formula & case & theory & remark & energy referenced to the polar Pca21 structure [meV per formula unit] \\
\hline
(Sc, W)-codoped t-HfO₂ (P42/nmc) with dopants on 12.5% and 6.25% of cation sites, respectively & stress-free, one quasi-random Hf26Sc4W2O64 cell & r2SCAN+rVV10 & this method missed its lab check; the tetragonal cell is distorted, and is tetragonal only on average & 29.6 \\
Sc-doped monoclinic ZrO₂ (P21/c) with 6.25% of cation sites doped, charge-compensating O vacancies on 1.56% of O sites and uncompensated O vacancies on a further 3.12% & stress-free, one quasi-random Zr30Sc2O61 cell & HSE06 on r2SCAN+rVV10 geometries & not checked against measurements & -54.0 \\
antipolar orthorhombic (Pbca) HfO₂ co-doped with 3.12 cat.% Al and 3.12 cat.% P & stress-free, one quasi-random Hf30AlPO64 cell & DFT-r2SCAN & not checked against measurements; a more distorted form of the stress-free polar phase is lower & 0.4 \\
N/H anion-site codoped P21/c monoclinic ZrO₂ at 3.12% and 3.12% of anion sites respectively & stress-free, Zr32O60N2H2 cell & HSE06 on r2SCAN+rVV10 geometries & not checked against measurements & -74.6 \\
ZrO₂ in the monoclinic P21/c phase with Al on 12.5% of the cation sites, charge-compensating O vacancies on 3.12% of the O sites and the dopants clustered together on neighbouring sites & stress-free, Zr28Al4O62 cell & r2SCAN+rVV10 & not checked against measurements & -21.8 \\
P42/nmc-phase Hf₀.₇₅Zr₀.₂₅O₂ whose cation sites are 12.5% La and whose O sites are 3.12% vacant, the vacancies compensating the dopant & stress-free, one quasi-random Hf21Zr7La4O62 cell & DFT-PBEsol & the same calculation in r2SCAN+rVV10 missed its lab check; the tetragonal cell is distorted, and is tetragonal only on average; nearer to cubic than to tetragonal & -22.4 \\
P42/nmc-phase Hf₀.₇₅Zr₀.₂₅O₂ whose cation sites are 12.5% Al and whose O sites are 3.12% vacant, the vacancies compensating the dopant & stress-free, one quasi-random Hf21Zr7Al4O62 cell & HSE06 on r2SCAN+rVV10 geometries & the same calculation in r2SCAN+rVV10 missed its lab check; the tetragonal cell is distorted, and is tetragonal only on average & -41.3 \\
Ba-substituted Pbca Hf₀.₂₅Zr₀.₇₅O₂ (antipolar orthorhombic), Ba/(all cations) = 3.12%, compensating O vacancy site fraction = 1.56% & stress-free, one quasi-random Zr24Hf7BaO63 cell & r2SCAN+rVV10 & not checked against measurements & -15.3 \\
Hf₀.₂₅Zr₀.₇₅O₂ with the monoclinic P21/c structure, Mg acceptors on 3.12% of the cation sublattice, O-site vacancies (1.56%) providing charge compensation & stress-free, one quasi-random Zr24Hf7MgO63 cell & r2SCAN+rVV10 & not checked against measurements & -36.8 \\
calcium- and tungsten-codoped HfO₂, space group Pbcn (No. 60), cation-site fractions 6.25% Ca and 6.25% W & stress-free, one quasi-random Hf28Ca2W2O64 cell & DFT-r2SCAN & not checked against measurements & 4.3 \\
monoclinic (P21/c) Hf0.5Zr0.5O2 with Cr on 12.5% of the cation sites and compensating vacancies on 3.12% of the O sites & stress-free, one quasi-random Hf14Zr14Cr4O62 cell & DFT (LDA) & not checked against measurements & -49.6 \\
Hf₀.₇₅Zr₀.₂₅O₂ with the monoclinic P21/c structure, Sc acceptors on 6.25% of the cation sublattice, O-site vacancies (1.56%) providing charge compensation & stress-free, one quasi-random Hf23Zr7Sc2O63 cell & r2SCAN+rVV10 & not checked against measurements & -41.9 \\
antipolar orthorhombic (Pbca) ZrO₂ co-doped with 3.12 cat.% Sr and 6.25 cat.% Nb & stress-free, one quasi-random Zr29Nb2SrO64 cell & DFT (LDA) & not checked against measurements & -14.3 \\
vacancy-compensated P42/nmc ZrO₂ with 6.25 cation% Al and 1.56% of the O sites empty (dopants filling adjacent cation layers in sequence, layer normal along c of the polar phase) & stress-free, Zr30Al2O63 cell & HSE06 on r2SCAN+rVV10 geometries & the same calculation in r2SCAN+rVV10 missed its lab check & 11.5 \\
P42/nmc Hf₀.₅Zr₀.₅O₂ with S replacing 1.56% of the anions & stress-free, one quasi-random Hf16Zr16O63S cell & r2SCAN+rVV10 & this method missed its lab check & 59.1 \\
non-polar orthorhombic (Pbcn) HfO2 with Ca on 3.12% of the cation sites and W on 3.12% of the cation sites & stress-free, one quasi-random Hf30CaWO64 cell & r2SCAN+rVV10 & not checked against measurements & 54.9 \\